Simulation summary

RPBE on r2SCAN geometries gives dissolved Cd in NbSi2 [P6222] (rich limits set by the pure elements or spontaneous vacancies, ignoring other compounds) (remark: the same calculation in r2SCAN missed its lab check) a Q (V_Si mechanism, equilibrium, Nb-rich, from the most stable site) of 2.17 eV and a Si-rich equilibrium activation enthalpy of diffusion via V_Si, with its most stable site as the zero of energy of 2.96 eV.